Simulation summary

compound & system & theory & remark & shortest edge of the pseudocubic cell [Å] & middle edge of the pseudocubic cell [Å] & longest edge of the pseudocubic cell [Å] \\
\hline
anion-site Se-doped P21/c monoclinic HfO$_{2}$ at 1.56% of anion sites & fully relaxed Hf$_{32}$O$_{63}$Se supercell & DFT-LDA & not checked against measurements & 5.060 & 5.180 & 5.190 \\
antipolar Pbca phase of Hf$_{0.5}$Zr$_{0.5}$O$_{2}$ with Gd substituted on 12.5% of the cation sites and 3.12% of the O sites vacant for charge compensation & ε$_{xx}$ = ε$_{yy}$ = 0% referred to the polar phase's (001) plane, this phase's own lowest-energy orientation, one SQS realization, Hf$_{14}$Zr$_{14}$Gd$_{4}$O$_{62}$ & DFT-LDA & not checked against measurements & 5.044 & 5.081 & 5.206 \\
antipolar orthorhombic (Pbca) HfO2 with N on 3.12% of the anion sites and H on 3.12% of the anion sites & fully relaxed Hf$_{32}$O$_{60}$N$_{2}$H$_{2}$ supercell & r2SCAN meta-GGA & not checked against measurements & 5.008 & 5.077 & 5.226 \\
Ca/Ta co-doped tetragonal HfO$_{2}$ (P42/nmc) with 6.25% Ca and 12.5% Ta on the cation sites & zero pressure, one Hf$_{26}$Ta$_{4}$Ca$_{2}$O$_{64}$ SQS & HSE06 hybrid DFT & not checked against measurements; the tetragonal cell is distorted, and is tetragonal only on average & 5.069 & 5.088 & 5.317 \\
scandium-doped HfO$_{2}$ in the polar Pca2_1 phase, Sc on 12.5% of cation sites with compensating V_O on 3.12% of O sites & ε$_{xx}$ = ε$_{yy}$ = 0% referred to the polar phase's (111) plane, this phase's own lowest-energy orientation, one SQS realization, Hf$_{28}$Sc$_{4}$O$_{62}$ & DFT-LDA & not checked against measurements & 4.991 & 5.019 & 5.147 \\
antipolar orthorhombic (Pbca) ZrO2 with Si on 6.25% of the cation sites and Sn on 6.25% of the cation sites & stress-free, one quasi-random Zr28Si2Sn2O64 cell & GGA-PBEsol & not checked against measurements & 4.998 & 5.072 & 5.211 \\
Sc,P co-doped antipolar orthorhombic Pbca Hf$_{0.5}$Zr$_{0.5}$O$_{2}$ with 6.25% Sc and 6.25% P on the cation sites & zero pressure, one Hf$_{14}$Zr$_{14}$Sc$_{2}$P$_{2}$O$_{64}$ SQS & GGA-PBEsol & not checked against measurements & 5.029 & 5.077 & 5.203 \\
gallium-doped ZrO$_{2}$ in the polar Pca2_1 phase, Ga on 6.25% of cation sites with compensating V_O on 1.56% of O sites & ε$_{xx}$ = ε$_{yy}$ = +3% referred to the polar phase's (001) plane, this phase's own lowest-energy orientation, one SQS realization, Zr$_{30}$Ga$_{2}$O$_{63}$ & DFT-LDA & not checked against measurements & 4.905 & 5.157 & 5.353 \\
ZrO$_{2}$:(La,Ta) in the polar Pca2₁ phase, on 6.25% and 6.25% of cation sites respectively & ε$_{xx}$ = ε$_{yy}$ = -2% referred to the polar phase's (001) plane, this phase's own lowest-energy orientation, one SQS realization, Zr$_{28}$La$_{2}$Ta$_{2}$O$_{64}$ & GGA-PBEsol & not checked against measurements & 4.984 & 5.171 & 5.298 \\
antipolar orthorhombic (Pbca) ZrO2 with Ba on 6.25% of the cation sites and compensating vacancies on 3.12% of the O sites & clamped to the polar phase's (111) plane at 0% biaxial strain, in its own lowest orientation, one quasi-random Zr30Ba2O62 cell & DFT-LDA & not checked against measurements & 4.987 & 5.097 & 5.258 \\
Sc,V co-doped antipolar orthorhombic Pbca ZrO$_{2}$ with 3.12% Sc and 3.12% V on the cation sites & zero pressure, one Zr$_{30}$ScVO$_{64}$ SQS & r2SCAN+rVV10 & not checked against measurements & 5.018 & 5.074 & 5.248 \\
ZrO$_{2}$ in the tetragonal P42/nmc structure with 1.56% N and 1.56% H on the anion sublattice & fully relaxed Zr$_{32}$O$_{62}$NH supercell & r2SCAN+rVV10 & not checked against measurements & 5.081 & 5.083 & 5.197 \\
monoclinic (P21/c) ZrO2 with Ge on 6.25% of the cation sites and Sn on 6.25% of the cation sites & stress-free, one quasi-random Zr28Ge2Sn2O64 cell & HSE06 hybrid DFT & not checked against measurements & 5.125 & 5.129 & 5.370 \\
orthorhombic antipolar Hf$_{0.5}$Zr$_{0.5}$O$_{2}$ (space group No. 61, Pbca) containing cerium on 12.5% of its cation sites & ε$_{xx}$ = ε$_{yy}$ = -2% referred to the polar phase's (001) plane, this phase's own lowest-energy orientation, one SQS realization, Hf$_{14}$Zr$_{14}$Ce$_{4}$O$_{64}$ & GGA-PBEsol & not checked against measurements & 4.985 & 5.171 & 5.281 \\
monoclinic P21/c Hf$_{0.5}$Zr$_{0.5}$O$_{2}$ co-doped with Sr (3.12%) and W (3.12%) on the cation sublattice & zero pressure, one Hf$_{15}$Zr$_{15}$SrWO$_{64}$ SQS & DFT-LDA & not checked against measurements & 5.078 & 5.174 & 5.220 \\
antipolar orthorhombic (Pbca) Hf0.5Zr0.5O2 with Y on 6.25% of the cation sites and Ta on 6.25% of the cation sites & clamped to the polar phase's (001) plane at -2% biaxial strain, in its own lowest orientation, one quasi-random Hf14Zr14Y2Ta2O64 cell & DFT-LDA & not checked against measurements & 4.907 & 5.098 & 5.202 \\
tetragonal (P42/nmc) Hf0.25Zr0.75O2 with Ga on 12.5% of the cation sites and compensating vacancies on 3.12% of the O sites & stress-free, one quasi-random Zr21Hf7Ga4O62 cell & r2SCAN meta-GGA & not checked against measurements; the tetragonal cell is distorted, and is tetragonal only on average & 5.069 & 5.094 & 5.165 \\
antipolar orthorhombic (Pbca) Hf0.5Zr0.5O2 with uncompensated vacancies on 3.12% of the O sites & clamped to the polar phase's (001) plane at -2% biaxial strain, in its own lowest orientation, one quasi-random Hf16Zr16O62 cell & r2SCAN+rVV10 & not checked against measurements & 4.940 & 5.142 & 5.239 \\
polar orthorhombic (Pca21) ZrO2 with Mg on 6.25% of the cation sites and compensating vacancies on 3.12% of the O sites & clamped to the polar phase's (001) plane at -2% biaxial strain, in its own lowest orientation, one quasi-random Zr30Mg2O62 cell & r2SCAN+rVV10 & not checked against measurements & 4.966 & 5.134 & 5.275 \\
monoclinic (P21/c) HfO2 with S on 6.25% of the anion sites & stress-free, Hf32O60S4 cell & r2SCAN meta-GGA & not checked against measurements & 5.172 & 5.228 & 5.277 \\
monoclinic (P21/c) HfO2 with La on 6.25% of the cation sites and P on 6.25% of the cation sites & stress-free, one quasi-random Hf28La2P2O64 cell & DFT-LDA & not checked against measurements & 5.113 & 5.130 & 5.304 \\
antipolar orthorhombic (Pbca) Hf0.5Zr0.5O2 with Ti on 12.5% of the cation sites & clamped to the polar phase's (111) plane at 0% biaxial strain, in its own lowest orientation, one quasi-random Hf14Zr14Ti4O64 cell & r2SCAN meta-GGA & not checked against measurements & 4.991 & 5.052 & 5.235 \\
antipolar Pbca phase of HfO$_{2}$ with Lu substituted on 6.25% of the cation sites and 1.56% of the O sites vacant for charge compensation & ε$_{xx}$ = ε$_{yy}$ = -2% referred to the polar phase's (111) plane, this phase's own lowest-energy orientation, one SQS realization, Hf$_{30}$Lu$_{2}$O$_{63}$ & r2SCAN meta-GGA & not checked against measurements & 4.981 & 5.055 & 5.201 \\
antipolar Pbca phase of Hf$_{0.5}$Zr$_{0.5}$O$_{2}$ with Mg substituted on 6.25% of the cation sites and 3.12% of the O sites vacant for charge compensation & ε$_{xx}$ = ε$_{yy}$ = 0% referred to the polar phase's (001) plane, this phase's own lowest-energy orientation, one SQS realization, Hf$_{15}$Zr$_{15}$Mg$_{2}$O$_{62}$ & r2SCAN+rVV10 & not checked against measurements & 5.045 & 5.073 & 5.220 \\
antipolar orthorhombic (Pbca) HfO2 with Ca on 6.25% of the cation sites and compensating vacancies on 3.12% of the O sites & clamped to the polar phase's (111) plane at 0% biaxial strain, in its own lowest orientation, one quasi-random Hf30Ca2O62 cell & DFT-LDA & not checked against measurements & 4.958 & 5.042 & 5.194 \\
Hf$_{0.5}$Zr$_{0.5}$O$_{2}$ in the orthorhombic Pbcn structure & ε$_{xx}$ = ε$_{yy}$ = +3% referred to the polar phase's (101) plane, this phase's own lowest-energy orientation, one SQS realization, Hf$_{16}$Zr$_{16}$O$_{64}$ & GGA-PBEsol & not checked against measurements & 4.953 & 5.185 & 5.671 \\
antipolar Pbca phase of Hf$_{0.5}$Zr$_{0.5}$O$_{2}$ with 3.12% of the cations replaced by Al, another 3.12% by Sc and 1.56% of the O atoms removed for charge compensation & zero pressure, one Hf$_{15}$Zr$_{15}$AlScO$_{63}$ SQS & r2SCAN+rVV10 & not checked against measurements & 5.005 & 5.063 & 5.223 \\
monoclinic (P21/c) Hf$_{0.5}$Zr$_{0.5}$O$_{2}$ with Sc on 3.12% of cation sites and H on 1.56% of anion sites & zero pressure, one Zr$_{16}$Hf$_{15}$ScO$_{63}$H SQS & GGA-PBEsol & not checked against measurements & 5.114 & 5.188 & 5.283 \\
HfO$_{2}$:Tm (6.25 cat%) in the monoclinic P21/c phase with compensating V_O on 1.56% of sites & zero pressure, one Hf$_{30}$Tm$_{2}$O$_{63}$ SQS & GGA-PBEsol & not checked against measurements & 5.115 & 5.190 & 5.283 \\
antipolar orthorhombic (Pbca) ZrO2 with Al on 12.5% of the cation sites and compensating vacancies on 3.12% of the O sites, with the dopants clustered on neighbouring sites & fully relaxed Zr$_{28}$Al$_{4}$O$_{62}$ supercell & r2SCAN+rVV10 & not checked against measurements & 4.987 & 5.014 & 5.221 \\
antipolar Pbca phase of Hf$_{0.5}$Zr$_{0.5}$O$_{2}$ with 3.12% of anion sites occupied by N and 1.56% of O sites left vacant for charge compensation & ε$_{xx}$ = ε$_{yy}$ = +2% referred to the polar phase's (111) plane, this phase's own lowest-energy orientation, one SQS realization, Hf$_{16}$Zr$_{16}$O$_{61}$N$_{2}$ & r2SCAN meta-GGA & not checked against measurements & 5.090 & 5.129 & 5.292 \\
Ba/Nb co-doped tetragonal Hf$_{0.5}$Zr$_{0.5}$O$_{2}$ (P42/nmc) with 6.25% Ba and 12.5% Nb on the cation sites & zero pressure, one Hf$_{13}$Zr$_{13}$Nb$_{4}$Ba$_{2}$O$_{64}$ SQS & r2SCAN meta-GGA & not checked against measurements; the tetragonal cell is distorted, and is tetragonal only on average & 5.110 & 5.164 & 5.403 \\